Simulation summary

r²SCAN molecular dynamics run on Si3N4, Si recoil, β-Si3N4 structure, PKA coordinated by 4 N, 182-atom supercell, 0 K, recoil direction [-0.23 -0.31 0.54 1], 41° from the direction to a bonded neighbor, impact parameter 0.8 Å with the N atom 3.8 Å ahead, single trajectory at a PKA energy of 56.3 eV finished: recoil atom displacement after 36.22 fs = 3.33 Å, recoil atom displacement after 56.3 fs = 3.66 Å, recoil atom displacement after 83.27 fs = 3.96 Å, recoil atom displacement after 124.15 fs = 3.72 Å, recoil atom displacement after 184.66 fs = 3.74 Å, recoil atom displacement after 277.88 fs = 3.94 Å
r²SCAN molecular dynamics run on SiO2, O recoil, α-quartz structure, PKA coordinated by 2 Si, 180-atom supercell, T = 0 K, recoil direction ~3° from [000-1] and 45° from the direction to a bonded neighbor, impact parameter 1.2 Å to the Si atom 1.1 Å ahead, single trajectory at a PKA energy of 20.6 eV finished: recoil atom displacement after 28.74 fs = 2.85 Å, recoil atom displacement after 43.43 fs = 3.42 Å, recoil atom displacement after 61.92 fs = 3.49 Å, recoil atom displacement after 95.67 fs = 3.34 Å, recoil atom displacement after 140.51 fs = 3.33 Å, recoil atom displacement after 207.79 fs = 3.28 Å
r²SCAN molecular dynamics run on GaAs (F-43m), recoiling As atom, bonded to 4 Ga, 144-atom cell at 0 K, kicked along [-0.08 -1 -0.75], 33° from pointing at a bonded neighbour, on a line that passes 0.6 Å from the As atom 4.0 Å ahead, one trajectory after a recoil of 24.8 eV finished: recoil atom displacement after 59.69 fs = 3.10 Å, recoil atom displacement after 89.91 fs = 3.63 Å, recoil atom displacement after 136.77 fs = 4.32 Å, recoil atom displacement after 200.53 fs = 5.19 Å, recoil atom displacement after 301.92 fs = 5.74 Å, recoil atom displacement after 452.62 fs = 5.22 Å
r²SCAN molecular dynamics run on C (Fd-3m), recoiling C atom, bonded to 4 C, 184-atom cell at 0 K, kicked along [-1 0.19 0], 47° from pointing at a bonded neighbour, on a line that passes 0.7 Å from the C atom 3.5 Å ahead, one trajectory after a recoil of 35.7 eV finished: recoil atom displacement after 2.41 fs = 0.56 Å, recoil atom displacement after 3.47 fs = 0.78 Å, recoil atom displacement after 5.24 fs = 1.11 Å, recoil atom displacement after 7.22 fs = 1.44 Å, recoil atom displacement after 11.22 fs = 1.97 Å, recoil atom displacement after 16.85 fs = 2.28 Å
r²SCAN molecular dynamics run on Si (Fd-3m), recoiling Si atom, bonded to 4 Si, 144-atom cell at 0 K, kicked along [-0.04 -0.73 1], 35° from pointing at a bonded neighbour, on a line that passes 0.6 Å from the Si atom 3.8 Å ahead, one trajectory after a recoil of 27.1 eV finished: recoil atom displacement after 37.71 fs = 3.23 Å, recoil atom displacement after 54.8 fs = 3.67 Å, recoil atom displacement after 84.35 fs = 4.44 Å
r²SCAN molecular dynamics run on SiC (P63mc, No. 186), Si recoil, 4H, [0.71 0.07 -0.78 1] PKA from one of the symmetry-inequivalent sites, CN = 4 (C), 192-atom box, 0 K, E_PKA = 67.5 eV, 22° off a NN direction, impact parameter b = 0.7 Å for C at 1.8 Å downrange, single run finished: recoil atom displacement after 3.67 fs = 0.77 Å, recoil atom displacement after 5.32 fs = 1.06 Å, recoil atom displacement after 7.17 fs = 1.33 Å, recoil atom displacement after 11.22 fs = 1.84 Å, recoil atom displacement after 16.64 fs = 2.44 Å, recoil atom displacement after 24.56 fs = 3.11 Å
r²SCAN molecular dynamics run on Si2N2O, O recoil, sinoite-type, a > b > c, coordinated by 2 Si, 200-atom cell, T = 0 K, initial velocity along [0.31 -1 -0.4], 80° from a bond vector toward a neighbor, aimed to miss the N atom 4.1 Å ahead by 0.8 Å, one run at a recoil energy of 13.1 eV finished: recoil atom displacement after 2.68 fs = 0.33 Å, recoil atom displacement after 4.48 fs = 0.55 Å, recoil atom displacement after 6.31 fs = 0.76 Å, recoil atom displacement after 8.21 fs = 0.96 Å, recoil atom displacement after 12.38 fs = 1.34 Å, recoil atom displacement after 18.82 fs = 1.79 Å
r²SCAN molecular dynamics run on Al2O3, Al recoil, corundum lattice, primary knock-on atom with 6 bonds to O, 190-atom simulation cell at 0 K, initial velocity along [1 -0.12 -0.88 -0.05], 38° off the direction of a bond partner, impact parameter 0.8 Å for the Al atom 2.7 Å ahead, one run at a recoil energy of 81 eV finished: recoil atom displacement after 36.03 fs = 2.80 Å, recoil atom displacement after 53.93 fs = 2.80 Å, recoil atom displacement after 81.34 fs = 2.51 Å, recoil atom displacement after 121.72 fs = 2.10 Å, recoil atom displacement after 180.77 fs = 1.15 Å, recoil atom displacement after 271.66 fs = 0.15 Å
r²SCAN molecular dynamics run on GaN (P63mc, No. 186), Ga recoil, wurtzite-type, 192-atom supercell at 0 K, one trajectory with recoil energy 24.8 eV, recoil atom 4-fold coordinated by N, moving away from one bonding partner ~3° off their bond axis, 67° from head-on with a bonding partner, polar angle 72° from c, Ga atom 4.3 Å along the launch line and 1.3 Å off it finished: recoil atom displacement after 57.14 fs = 3.15 Å, recoil atom displacement after 88.72 fs = 3.39 Å, recoil atom displacement after 130.83 fs = 3.39 Å, recoil atom displacement after 193.98 fs = 3.61 Å, recoil atom displacement after 292.22 fs = 3.87 Å, recoil atom displacement after 436.08 fs = 4.17 Å
r²SCAN molecular dynamics run on MgO (Fm-3m, No. 225), Mg recoil, E_PKA = 67.5 eV, single run, coordination 6 O, 184-atom box, 0 K, recoil angle ≈3° to [111] and 52° to a PKA-to-neighbor bond vector, impact parameter b = 0.2 Å for O 3.6 Å ahead finished: recoil atom displacement after 3.41 fs = 0.78 Å, recoil atom displacement after 4.89 fs = 1.11 Å, recoil atom displacement after 6.91 fs = 1.55 Å, recoil atom displacement after 10.08 fs = 2.20 Å, recoil atom displacement after 15.48 fs = 2.84 Å, recoil atom displacement after 22.85 fs = 3.05 Å
r²SCAN molecular dynamics run on AlN (P63mc), recoiling N atom, wurtzite structure, bonded to 4 Al, 192-atom cell at 0 K, kicked about 3° off the line of one of its bonds, towards that neighbour, 3° from pointing at a bonded neighbour, 71° from the c axis, on a line that passes 0.1 Å from the Al atom 1.9 Å ahead, one trajectory after a recoil of 39.1 eV finished: recoil atom displacement after 2.42 fs = 0.55 Å, recoil atom displacement after 3.41 fs = 0.74 Å, recoil atom displacement after 5.69 fs = 0.95 Å, recoil atom displacement after 7.99 fs = 0.84 Å, recoil atom displacement after 12.07 fs = 0.50 Å, recoil atom displacement after 17.24 fs = 0.33 Å
r²SCAN molecular dynamics run on ordered Si0.5Ge0.5 (F-43m, No. 216), Si recoil, E_PKA = 18.8 eV, single run, coordination 4 Ge, 144-atom box, 0 K, recoil angle ≈3° to [100] and 53° to a PKA-to-neighbor bond vector, impact parameter b = 1.8 Å for Ge 4.2 Å ahead finished: recoil atom displacement after 3.99 fs = 0.45 Å, recoil atom displacement after 5.01 fs = 0.56 Å, recoil atom displacement after 8.22 fs = 0.89 Å, recoil atom displacement after 11.67 fs = 1.23 Å, recoil atom displacement after 16.65 fs = 1.67 Å, recoil atom displacement after 24.25 fs = 2.35 Å